* the gas-phase dissociative electron attachment e⁻ + CH2=C=O → CHCO⁻ + H, parent molecule: ketene: CCSD(T)//ωB97X-D3(BJ) (remark: not checked against measurements) thermochemical reaction threshold ΔE(0 K) 2.21 eV
* TiSi₂ (titanium disilicide) (Fddd, orthorhombic), structure type C54, axis convention c > a > b, shear plane (011), shear direction [01̄1], other σij = 0: r2SCAN relative volume change at 21% shear strain 1.2 %, relative volume change at 24.5% shear strain 1.8 %, relative volume change at 26.2% shear strain 2.2 %, relative volume change at 28% shear strain 2.5 %
* Mo₅Si₃ (pentamolybdenum trisilicide) (I4/mcm, tetragonal), N substituting for Si in an off-center position, the 8h Si site: RPBE + defect scattering theory (remark: not checked against measurements) direction-averaged residual resistivity per atomic percent in the dilute limit 42.2 μΩ cm per at.%
* clean α-Al₂O₃(0001) slab, surface O atom (bonded to Al, and to Mo of the adsorbate; 0.7 Å above the adsorbate-free surface's top heavy atom) beside intact adsorbed MoF6, adsorbate coverage of 0.73 per nm²: PBEsol ΔSCF on r²SCAN+rVV10 geometries (remark: its lab check passed, but had no case like this; partly dissociated, with a bond stretched by over 18%; at best metastable, as a reacted form is lower; a bond of the surface opens; less sure, as electrons probably drifted into a level that the hole pulls down) O 1s XPS binding energy referred to the vacuum level of the surface before adsorption and calibrated to a single measured peak 537.04 eV, O 1s binding energy shift relative to the substrate peak 1.58 eV
* Si0.5Ge0.5(100)-(2×1), with one Cl on each dimer atom, band of the Ge-Cl stretch of Cl bonded to Ge (4 modes per cell), 1.2 nm² cell: PBEsol (remark: not checked against measurements; one random arrangement of the alloy) IR band intensity per simulation cell (electric field along the surface normal) 21 km/mol
* the gas-phase dissociative ionization e⁻ + SnH2(SiH3) → SnH(SiH3) + H⁺ + 2 e⁻: B2GP-PLYP-D3(BJ)//ωB97X-D3(BJ) (remark: not checked against measurements) thermochemical reaction threshold ΔE(0 K) 15.63 eV
* amorphous 5:1:3 indium-gallium-zinc oxide, O atom (bonded to 3 In and 1 Zn; 2.95 Å from the defect) at interstitial H (charge -1; as a hydroxyl; nearest metals Zn at 2.4 Å, Zn at 2.4 Å, In at 2.7 Å, In at 2.7 Å and Ga at 2.7 Å): r2SCAN (remark: such values missed their lab check; a learned potential made the glass; it may ionize in a larger cell; metals trap two of the electrons, and in HSE06 such forms are almost never as stable as charge +1; the sign means little, as η is near 1) C_Q(¹⁷O) -1.29 MHz, EFG asymmetry parameter η 0.98
* amorphous SiO2 with 4.1 OH per nm², C atom (in C16H41HfN4; bonded to 3 H and C; C-C 1.53 Å; one of 7 alike) of reacted Hf(NEt2)4 (turned into C16H41HfN4 (with H from the slab, on O)), coverage 0.34 per nm²: r²SCAN ΔSCF on r²SCAN+rVV10 geometries (remark: its lab check passed, but had no case like this; one small patch, and a learned potential made the glass; the surface is metastable, as it has a lower form; other products may be lower) C 1s XPS binding energy referred to the vacuum level of the surface before adsorption and calibrated to a single measured peak 290.24 eV
* beta-silicon nitride, (Mg_Si + V_N) complex, charge 0, spin 1/2, on the N site with 3 Si at a mean 1.73 Å, about Cs symmetry, nucleus: Si with 3 N at 1.69 Å, with the most spin: HSE06 (remark: this charge is never the stable one; the isotropic part lacks core polarization) isotropic ²⁹Si hyperfine parameter A_iso -145 MHz, ²⁹Si anisotropic hyperfine parameter b (with A∥ = a + 2b) -20.3 MHz
* low-density amorphous InGaZnO₄ (5.24 g/cm³), O atom (bonded to 1 In, 1 Ga and 1 Zn; 2.88 Å from the defect) at an O vacancy holding one H (charge -1; as H on metal; the missing O was bonded to 1 In, 1 Ga and 1 Zn; nearest metals Ga at 1.7 Å, Zn at 1.9 Å, Zn at 2.9 Å, In at 3.2 Å and In at 3.6 Å): LAK on r²SCAN geometries (remark: such values missed their lab check; a learned potential made the glass; it may ionize in a larger cell; metals trap two of the electrons, and in HSE06 such forms are almost never as stable as charge +1) C_Q(¹⁷O) 4.72 MHz
* hydrogen interstitial (H_i) in amorphous In-Zn oxide with In:Zn = 2:1, 32 electron-trapping sites sampled, Fermi level at the CBM: HSE06 (remark: a learned potential made the glass) proportion of sites with a stable charge of +1 100 %
* amorphous 1:1:4 indium-gallium-zinc oxide, H atom (of a hydroxyl; nearest O at 0.983 and 1.82 Å; its O has Ga at 1.91 Å (which has 4 O), Zn at 2.06 Å (3 O), Zn at 2.46 Å (5 O)) at interstitial H (charge -1; as a hydroxyl; nearest metals Ga at 2.4 Å, Zn at 2.5 Å, Zn at 2.6 Å, Ga at 2.8 Å and Ga at 3.0 Å): LAK on r²SCAN geometries (remark: such values missed their lab check, which had only other elements; a learned potential made the glass; it may ionize in a larger cell; metals trap two of the electrons, and in HSE06 such forms are almost never as stable as charge +1) ²H quadrupole coupling constant C_Q 0.237 MHz, EFG asymmetry parameter η 0.05
* amorphous HfO2 with 6.7 OH per nm², reaction O-H* + HfCl4 → O-HfCl3* + HCl at a full inhibitor layer of butylphosphonic acid (bound by BuPO3H2 + OH* → PC4H10O3* + H2O; 3.3 per nm²), less one molecule per cell,, 1.19 nm² cell, gas at 10 Pa: transition-state theory on optB88-vdW//r²SCAN+rVV10 (remark: not checked against measurements; an unconfirmed saddle; one patch of a glass that a learned potential made; with estimated vibrations) activation energy of the reaction from the adsorbed state, from the local Arrhenius slope at 250 °C 0.29 eV, log10 of the surface reaction rate constant relative to the adsorbed state, k in s⁻¹, T = 250 °C 10.3, log10 of the reactive sticking probability at 250 °C 0.0
* zinc blende aluminum arsenide (F4̄3m, cubic), Liᵢ migration, path: the lowest for long-range travel, charge +1: HSE06 (remark: not checked against measurements) ΔP_min, lowest principal value of the transition-state elastic dipole tensor less the orientational average of the ground-state one (P > 0 for expansion) -0.8 eV, ΔP2 (ΔP1 ≤ ΔP2 ≤ ΔP3), principal values of the saddle-point elastic dipole minus the orientation-averaged ground-state dipole, positive = expansive 1.9 eV, maximum eigenvalue of the elastic dipole difference P_saddle − ⟨Pgs⟩, with ⟨ ⟩ the average over orientations (positive = expansive) 1.9 eV
* Ga vacancy near the interface of Al2O3 on GaN(0001), GaN side of interface 2, the N-face (0001̄) of GaN facing Al₂O₃, 4.2 Å in, 4 N neighbours: r2SCAN (remark: one site in one model; a metastable level in HSE06; a broken-symmetry spin state; the same calculation in HSE06 missed its lab check) defect transition level (+1/0) above EV of GaN 0.07 eV
* surface reaction MoBr₃_ads → MoBr₂_ads + Br_ads on single-crystal Mo(110): harmonic transition-state theory on rev-vdW-DF2 (remark: this method missed its lab check on barriers; no saddle, as the path falls straight to the products; a reactant or product has no intact minimum; further bonds break past the saddle) log10 of the reverse rate coefficient in s⁻¹ per surface site at 300 °C, for unit coverages of the reacting species 8.0